substitutional Se on the N site (Se_N) in freestanding monolayer h-BN / r2SCAN+rVV10 / thermodynamically stable charge state with the Fermi level at mid-gap 0.00 e
RhSi (rhodium silicide) [No. 198], substitutional Cl on the Si site (Cl<sub>Si</sub>) / RPBE + defect scattering theory (remark: not checked against measurements; only the initial slope, as a whole at.% may add far less) / specific residual resistivity (dilute limit) 189 μΩ cm per at.%
Cu2O(100) with 5.6 bridging OH per nm² (a model of copper's native oxide) versus amorphous SiO2 with 4.1 OH per nm², initial uptake of tricarbonyl(trimethylenemethane)ruthenium after the inhibitor trimethoxy(propyl)silane (100 Pa; a layer with a one-molecule gap in each cell wherever it stays), precursor at 10 Pa / transition-state theory on HSE06-D3(BJ)//r2SCAN+rVV10 (no better than guessing on published processes) (remark: r2SCAN+rVV10 missed its lab check on sticking probabilities; first steps on ideal surfaces, not a film's selectivity; one patch of a glass that a learned potential made; the limits are for a further step that takes 1 s or no time; the reference surface relaxed to a lower form; the slab has a lower form; this approach missed its lab check on selectivity; uptake on oxidised Cu may be too low) / lower limit of log10 of the uptake rate on oxidised Cu over that on SiO<sub>2</sub> at 150 °C -7.8 / lower limit of log10 of the uptake rate on oxidised Cu over that on SiO<sub>2</sub> at 250 °C -8.4 / lower limit of log10 of the uptake rate on oxidised Cu over that on SiO<sub>2</sub> at 350 °C -7.6 / upper bound on log10(r<sub>ox</sub>-Cu/r_SiO<sub>2</sub>) at 150 °C -1.9 / upper bound on log10(r<sub>ox</sub>-Cu/r_SiO<sub>2</sub>) at 250 °C 0.8 / upper bound on log10(r<sub>ox</sub>-Cu/r_SiO<sub>2</sub>) at 350 °C 2.8
rutile TiO2 [P42/mnm], Ga on Ti's site, charge +1, spin 1, about Cs symmetry, nucleus: O with 2 Ti at 1.89 to 1.99 Å and 1 Ga at 1.97 Å, 2.77 Å from the atom with the most spin, mean of 2 alike / DFT-HSE06 / ¹⁷O A<sub>iso</sub> -3.07 MHz / b(¹⁷O) in A∥ = a + 2b 1.51 MHz / e²qQ/h for ¹⁷O -2.97 MHz / asymmetry of the EFG tensor 0.63 / atomic spin population (Voronoi partitioning) 0.030 electrons / spin-up minus spin-down s occupation in the atom's PAW sphere 0.001 electrons
wurtzite Al<sub>0.75</sub>Sc<sub>0.25</sub>N alloyed with Zn and Ti at 8.33% and 8.33% of the cation sites, respectively, stress-free, one quasi-random Al28Sc12Ti4Zn4N48 cell / DFT-HSE06 (remark: not checked against measurements) / a-axis length 3.258 Å / lattice parameter c 5.004 Å
the reaction CH3NH2* → CH3NH* + H* on Ni(111) / harmonic transition-state theory on rev-vdW-DF2 (remark: this method missed its lab check on barriers) / log10 of the forward rate coefficient in s⁻¹ at 200 °C 1.7 / log10 of the forward rate coefficient in s⁻¹ at 300 °C 3.7 / log10 of the forward rate coefficient in s⁻¹ at 400 °C 5.1 / log₁₀(k_−1/s⁻¹), reverse step, per site with θ = 1 for each reacting adsorbate, T = 300 °C 3.3 / log10 γ at 300 °C, γ = reaction probability per gas-surface collision -3.5
Al at the Σ9 (111)/(-1-15)[1-10] asymmetric tilt grain boundary in fcc Cu, substituting for Cu, 1.0 solute atoms per nm² / LAK + Landauer transport (remark: the same calculation in r2SCAN missed its lab check on pure metals' clean boundaries; a lower structure may exist; may not be converged) / solute-induced increase in specific grain boundary resistance 0.005 fΩ m² / AR 0.150 fΩ m² / average reflection probability R for electrons incident from the (111) grain 14.0 % / average reflection probability R for electrons incident from the (-1-15) grain 14.8 % / Landauer conductance per unit cross-sectional area 0.9593 ×10¹⁵ S/m²
N vacancy at the 180° domain wall on (11-20) in wurtzite AlN, the armchair inversion boundary, charge +3, one defect per 107 Å² of wall / PBEsol on r2SCAN+rVV10 geometries (remark: not checked against measurements; uncorrected for its images' field, which can attract the wall) / defect–wall interaction energy, with attraction counted as positive 0.313 eV / abs(ΔE) between the two domains 0.000 eV
amorphous SiO2, one N2 molecule, at one cell's bottleneck, in a ring of 9 Si and 9 O atoms, centred 2.58 Å from the nearest atom of the undisturbed glass, closest contact N to O 2.75 Å / transition-state theory on r2SCAN+rVV10 (remark: not checked against measurements; a learned potential made the glass; uncertain by an order of magnitude or more) / log10 permeability coefficient (mol m⁻¹ s⁻¹ Pa⁻¹) for that cell at 25 °C, dilute gas -15.7 / log10 permeability coefficient (mol m⁻¹ s⁻¹ Pa⁻¹) for that cell at 200 °C, dilute gas -15.2 / log10 permeability coefficient (mol m⁻¹ s⁻¹ Pa⁻¹) for that cell at 400 °C, dilute gas -14.9 / log10 permeability coefficient (mol m⁻¹ s⁻¹ Pa⁻¹) for that cell at 900 °C, dilute gas -14.4
InGaZnO<sub>4</sub> (amorphous, low density, 4.75 g/cm³), O atom (bonded to 1 In, 1 Ga and 1 Zn; 2.90 Å from the defect) at an O vacancy holding two H (charge +2; as one H on metal and a hydroxyl; the missing O was bonded to 2 In and 1 Ga; nearest metals Ga at 1.7 Å, In at 2.0 Å, In at 2.3 Å, In at 3.6 Å and Zn at 4.6 Å) / HSE06 on r2SCAN geometries (remark: such values missed their lab check; a learned potential made the glass; the sign means little, as η is near 1) / ¹⁷O NMR quadrupolar coupling parameter C_Q -5.27 MHz
second transition state in the aqueous cleavage of the Zr-N bond of Zr(OH)3-NH2 (a cluster model of the oxidised surface of a nitride of Zr) by HF with H3O⁺, 3 further explicit waters, etchant at 1 mol/L, its parts already together, a path on which the metal first binds the new group; at this point: Zr-N breaks / ωB97M-V/SMD//B3LYP-D4 / Zr(central)–N(leaving) Wiberg index 0.11 / IAO partial charge of the central Zr 1.78 e / IAO-derived partial atomic charge on the N being displaced -0.85 e
ZrO2 [Pca21], C on Zr's site / r2SCAN with HSE06 band edges (remark: the carriers may be the host's own; a charge may not be stable; the host's gap may be too narrow; the carriers probably lie mostly on the host's atoms) / charge-state transition level (4+/3+) referenced to the VBM 0.65 eV / charge-state transition level (4+/3+) under the CBM 4.85 eV
F_O defect in a-In-Ga-Zn-O with a cation ratio of In:Ga:Zn = 1:4:1, at an O site originally bonded to Zn at 1.96 Å, Zn at 1.98 Å, Ga at 2.02 Å, In at 2.17 Å / HISS (remark: a learned potential made the glass; not checked against measurements; one site in one model) / charge-state transition level (+/-) under the CBM 0.15 eV
the gas-phase dissociative ionization e⁻ + n-C3F7OCF=CF2 → CF3CF2CFOCFCF2⁺ + F + 2 e⁻, parent molecule: perfluoro(propyl vinyl ether) / PBE0-D3(BJ)//ωB97X-D3(BJ) / thermodynamic threshold energy at 0 K 12.99 eV
amorphous InZnO_x (In/Zn = 1/3), Zn atom (bonded to 4 O; 3.07 Å from the defect) at an O vacancy holding one H (charge -1; as H on metal; the missing O was bonded to 3 In and 1 Zn; nearest metals In at 1.7 Å, Zn at 2.0 Å, Zn at 2.2 Å, Zn at 2.7 Å and Zn at 3.0 Å) / HSE06 on r2SCAN geometries (remark: such values missed their lab check; a learned potential made the glass; it may ionize in a larger cell; metals trap two of the electrons, and in HSE06 such forms are almost never as stable as charge +1) / nuclear quadrupole coupling constant C_Q of ⁶⁷Zn 12.2 MHz
gaseous ReBr3, name: rhenium tribromide / ωB97M-V//ωB97X-D3(BJ) / Re 5d component of the MO hosting the attached electron after geometry relaxation of the anion 56 % / Br 4p component of the MO hosting the attached electron after geometry relaxation of the anion 40 % / rms radius of the added electron's orbital at the anion equilibrium geometry 2.0 Å
CHC-covered Si-terminated NiSi<sub>2</sub>(111), 1.15 nm² cell / rev-vdW-DF2 (remark: not checked against measurements; the surface itself rearranges) / mean reaction energy per adsorbate for forming the adlayer from CH<sub>4</sub>(g) and H<sub>2</sub>(g), at 6.1 nm⁻² 3.49 eV / mean reaction energy per adsorbate for forming the adlayer from CH<sub>4</sub>(g) and H<sub>2</sub>(g), at 7.8 nm⁻² 3.57 eV / mean reaction energy per adsorbate for forming the adlayer from CH<sub>4</sub>(g) and H<sub>2</sub>(g), at 8.7 nm⁻² 3.63 eV / mean reaction energy per adsorbate for forming the adlayer from CH<sub>4</sub>(g) and H<sub>2</sub>(g), at 13.0 nm⁻² 3.90 eV
W replacing Co at the Σ11 (113)[1-10] STGB in fluorite-structure CoSi<sub>2</sub>, one solute atom per 0.94 nm² / DFT-r2SCAN (remark: not checked against measurements; the fracture surfaces are metastable; the host has moments that may be an artifact) / change in Griffith work of interfacial separation per solute atom (Rice-Wang, negative if embrittling), solute at the energetically preferred site on either fracture surface -0.15 eV / ΔW<sub>sep</sub> per unit area with the solute on its preferred fracture surface, at the most stable site -0.03 J m-2 / ΔE<sub>seg</sub>,surf vs substitutional site in bulk CoSi<sub>2</sub>, most stable site on either fracture surface, negative if bound -2.03 eV
β-Si<sub>3</sub>N<sub>4</sub>(0001) with 6.0 OH/nm² and 6.0 NH/nm², reaction O-[C4H12NSi]* + Hf(NMe2)4 → O-Hf(NMe2)3* + [C4H12NSi]NMe2 (Hf(NMe2)4 = tetrakis(dimethylamido)hafnium) at a full inhibitor layer of bis(dimethylamino)dimethylsilane (bound by SiMe2(NMe2)2 + H* → SiC4H12N* + C2H7N; 2.0 per nm²), 1.50 nm² cell, gas at 10 Pa / transition-state theory on ωB97M-V//r2SCAN+rVV10 (remark: not checked against measurements; from a constrained structure, not a true saddle; the final products' energy is unknown; the slab has a lower form; with estimated vibrations) / log10 of the net rate per site in s⁻¹ at 150 °C, ignoring competing reactions -33.0 / log10 of the net rate per site in s⁻¹ at 250 °C, ignoring competing reactions -27.3 / log10 of the net rate per site in s⁻¹ at 350 °C, ignoring competing reactions -23.3
amorphous In-Ga-Zn-O (In:Ga:Zn = 2:2:1), O atom (bonded to 2 Ga and 1 Zn; to 1 In, 2 Ga and 1 Zn without the defect; 3.34 Å from the defect) at interstitial H (charge +1; as a hydroxyl; nearest metals Ga at 2.4 Å, Ga at 2.4 Å, In at 2.9 Å, In at 3.1 Å and Ga at 3.1 Å) / LAK on r2SCAN geometries (remark: such values missed their lab check; a learned potential made the glass) / ¹⁷O NMR quadrupolar coupling parameter C_Q 4.26 MHz
gas-phase dissociation ZnCl(NMe2)⁺ → ZnCl⁺ + NMe2 / ωB97M-V//ωB97X-D3(BJ) (remark: not checked against measurements) / 0 K dissociation energy 3.80 eV
reaction Rh(CH<sub>3</sub>)(CO)<sub>2</sub>* + H* → Rh(CO)<sub>2</sub>* + CH<sub>4</sub>* on the Rh(211) surface / rev-vdW-DF2 / breaking Rh-C bond distance at the TS 2.23 Å / C-H bond length in the transition state (forming bond) 1.59 Å / absolute value of the transition-state imaginary frequency, frozen slab 775 cm⁻¹ / net charge on the adsorbate at the saddle point (Bader partitioning) -0.23 e / ΔE<sub>ZPE</sub>‡ for the forward reaction 0.03 eV
InMe3 adsorbed on bare TiN(111), ending in Ti, coverage 1.08 per nm², reacted: split into InCH3 (on Ti) and 2 × CH3 (on Ti), 2 In-C bonds opened / rev-vdW-DF2 (remark: the same calculation in r2SCAN+rVV10 missed its lab check; the program warned about an electronic state; may include a change of the slab's magnetic state) / reactive adsorption energy E<sub>ads</sub> vs. gas-phase adsorbate (more negative = stronger binding) -5.77 eV
defect-free Zn-O bonding site near the interface of an a-SiO<sub>2</sub> film on a-InGaZnO<sub>4</sub> (model 2), 0.1 Å into the amorphous SiO2 from interface 1, total charge 0, reaction: Zn-O + HF → Zn-F + H-O / r2SCAN+rVV10 (remark: one path at one site in one model; may include a change elsewhere in the stack; not checked against measurements) / energy of the reaction-path starting point relative to the neutral site and HF at infinite separation -0.20 eV / saddle-point energy relative to the neutral site and HF at infinite separation 0.25 eV / energy of the final state with respect to the neutral site plus free HF -0.71 eV